r²SCAN gives ScMg9N2 (space group R3m) a V/N of 18.8 Å3/atom.